Calculated properties

low-density amorphous InGaZnO4 (5.53 g/cm³), In atom (with a share of the trapped electrons; neighbours O at 2.20, 2.24, 2.26 and 2.34 Å; nearest metal Zn at 2.70 Å; 3.88 Å from the defect) at interstitial H (charge -1; as a hydroxyl; nearest metals In at 2.5 Å, In at 2.7 Å, Ga at 2.9 Å, In at 3.0 Å and Ga at 3.0 Å) by DFT-r2SCAN (remark: such values missed their lab check, which had only other elements; a learned potential made the glass; it may ionize in a larger cell; metals trap two of the electrons, and in HSE06 such forms are almost never as stable as charge +1) → indium-115 quadrupolar coupling C_Q -184 MHz, asymmetry parameter of the nuclear quadrupole interaction 0.49